First-principles data

Calculations on GaLa<sub>3</sub>Br<sub>3</sub> (Pm-3m) (r²SCAN geometry) with LAK (remark: without dispersion, so weakly bound layers or chains may lie too far apart) yield a ballistic conductance per area (across the (001) plane) of 0.161 ×10¹⁵ S/m², a ballistic conductance per area (across the (110) plane) of 0.158 ×10¹⁵ S/m² and a ballistic conductance per area (across the (111) plane) of 0.159 ×10¹⁵ S/m².
With r²SCAN with spin–orbit coupling, we obtain for rutile PtO<sub>2</sub> (r²SCAN geometry) (remark: it has a gap, or nearly one, in some functional, so may be no metal; the lattice has imaginary phonons at 295 K in one or more functionals) a ballistic conductance per area (across the (001) plane) of 0.139 ×10¹⁵ S/m², a ballistic conductance per area (across the (100) plane) of 0.145 ×10¹⁵ S/m², a ballistic conductance per area (across the (110) plane) of 0.144 ×10¹⁵ S/m², a ballistic conductance per area (across the (101) plane) of 0.142 ×10¹⁵ S/m² and a ballistic conductance per area (across the (111) plane) of 0.144 ×10¹⁵ S/m².
Calculations on PtSrSb (P-6m2) (r²SCAN geometry) with r2SCAN meta-GGA (remark: without dispersion, so weakly bound layers or chains may lie too far apart) yield a ballistic conductance per area (across the (0001) plane) of 0.257 ×10¹⁵ S/m², a ballistic conductance per area (across the (10-10) plane) of 0.498 ×10¹⁵ S/m², a ballistic conductance per area (across the (11-20) plane) of 0.520 ×10¹⁵ S/m² and a ballistic conductance per area (across the (10-11) plane) of 0.448 ×10¹⁵ S/m².
Calculations on RuLaGe (P4/nmm) (r²SCAN geometry) with r2SCAN meta-GGA yield a ballistic conductance per area (across the (001) plane) of 0.495 ×10¹⁵ S/m², a ballistic conductance per area (across the (100) plane) of 0.424 ×10¹⁵ S/m², a ballistic conductance per area (across the (110) plane) of 0.434 ×10¹⁵ S/m², a ballistic conductance per area (across the (101) plane) of 0.474 ×10¹⁵ S/m² and a ballistic conductance per area (across the (111) plane) of 0.456 ×10¹⁵ S/m².
Calculations on Zn<sub>2</sub>La (Imma) (r²SCAN meta-GGA geometry, axes labelled b, c, a from longest to shortest) with r²SCAN with spin–orbit coupling yield a ballistic conductance per area (across the (111) plane) of 0.520 ×10¹⁵ S/m².
Calculations on B2 AlRh with TASK (remark: not checked against measurements) yield a ballistic conductance per area (across the (001) plane) of 0.484 ×10¹⁵ S/m², a ballistic conductance per area (across the (110) plane) of 0.428 ×10¹⁵ S/m², a ballistic conductance per area (across the (111) plane) of 0.434 ×10¹⁵ S/m² and a ballistic conductance per area (mean over all planes) of 0.447 ×10¹⁵ S/m².
With DFT (PBEsol), we obtain for Ga<sub>2</sub>PdLu (Cmcm) (r²SCAN meta-GGA geometry, axes labelled b, c, a from longest to shortest) a ballistic conductance per area (across the (111) plane) of 0.514 ×10¹⁵ S/m².
With LAK, we obtain for AlTa<sub>4</sub>C<sub>3</sub> MAX phase (r²SCAN geometry) a ballistic conductance per area (across the (0001) plane) of 0.400 ×10¹⁵ S/m², a ballistic conductance per area (across the (10-10) plane) of 0.483 ×10¹⁵ S/m², a ballistic conductance per area (across the (11-20) plane) of 0.490 ×10¹⁵ S/m² and a ballistic conductance per area (across the (10-11) plane) of 0.482 ×10¹⁵ S/m².
With LAK, we obtain for Rh<sub>3</sub>La<sub>4</sub> (I-43d) (r²SCAN geometry) a ballistic conductance per area (across the (001) plane) of 0.280 ×10¹⁵ S/m², a ballistic conductance per area (across the (110) plane) of 0.283 ×10¹⁵ S/m² and a ballistic conductance per area (across the (111) plane) of 0.277 ×10¹⁵ S/m².
With HSE06 hybrid DFT, we obtain for Y<sub>3</sub>Ge<sub>5</sub> (Fdd2) (r²SCAN meta-GGA geometry, axes labelled b, c, a from longest to shortest) a ballistic conductance per area (across the (001) plane) of 0.147 ×10¹⁵ S/m², a ballistic conductance per area (across the (100) plane) of 0.220 ×10¹⁵ S/m², a ballistic conductance per area (across the (010) plane) of 0.319 ×10¹⁵ S/m², a ballistic conductance per area (across the (110) plane) of 0.236 ×10¹⁵ S/m², a ballistic conductance per area (across the (101) plane) of 0.221 ×10¹⁵ S/m² and a ballistic conductance per area (across the (011) plane) of 0.244 ×10¹⁵ S/m².
Calculations on AlPt<sub>2</sub> (Pnma) (r²SCAN meta-GGA geometry, axes labelled c, a, b from longest to shortest) with HSE06 hybrid DFT yield a ballistic conductance per area (across the (111) plane) of 0.461 ×10¹⁵ S/m².
With r²SCAN with spin–orbit coupling, we obtain for C15 HfNi2 (Fd-3m) (r2SCAN structure) a ballistic conductance per area (across the (001) plane) of 0.430 ×10¹⁵ S/m², a ballistic conductance per area (across the (110) plane) of 0.451 ×10¹⁵ S/m² and a ballistic conductance per area (across the (111) plane) of 0.466 ×10¹⁵ S/m².
With HSE06 hybrid DFT, we obtain for In<sub>4</sub>RhCa (Pmma) (r²SCAN geometry, b < c < a setting) a ballistic conductance per area (across the (111) plane) of 0.297 ×10¹⁵ S/m².
Calculations on Rh<sub>3</sub>CaB<sub>2</sub> (P6/mmm) (r²SCAN geometry) with LAK yield a ballistic conductance per area (across the (0001) plane) of 0.395 ×10¹⁵ S/m², a ballistic conductance per area (across the (10-10) plane) of 0.274 ×10¹⁵ S/m², a ballistic conductance per area (across the (11-20) plane) of 0.285 ×10¹⁵ S/m² and a ballistic conductance per area (across the (10-11) plane) of 0.369 ×10¹⁵ S/m².
Calculations on Cu<sub>2</sub>YSi<sub>2</sub> (I4/mmm) with RPBE (remark: not checked against measurements) yield a ballistic conductance per area (across the (001) plane) of 0.468 ×10¹⁵ S/m², a ballistic conductance per area (across the (100) plane) of 0.444 ×10¹⁵ S/m², a ballistic conductance per area (across the (110) plane) of 0.424 ×10¹⁵ S/m², a ballistic conductance per area (across the (101) plane) of 0.452 ×10¹⁵ S/m², a ballistic conductance per area (across the (111) plane) of 0.429 ×10¹⁵ S/m² and a ballistic conductance per area (mean over all planes) of 0.455 ×10¹⁵ S/m².
With HSE06 hybrid DFT, we obtain for MoAl<sub>5</sub> (R-3c) (remark: not checked against measurements) a ballistic conductance per area (across the (0001) plane) of 0.370 ×10¹⁵ S/m², a ballistic conductance per area (across the (10-10) plane) of 0.339 ×10¹⁵ S/m², a ballistic conductance per area (across the (11-20) plane) of 0.334 ×10¹⁵ S/m², a ballistic conductance per area (across the (10-11) plane) of 0.341 ×10¹⁵ S/m² and a ballistic conductance per area (mean over all planes) of 0.343 ×10¹⁵ S/m².